compound	space group	theory	wavenumber of the most intense infrared band [1/cm]	infrared intensity I_IR of the strongest IR-active phonon [km/mol]	sum of infrared (IR) band intensities [km/mol]	highest LO frequency of the IR-active modes [1/cm]
vanadium dioxide	P-1, triclinic	r²SCAN+U and HSE06	432	687	4807	936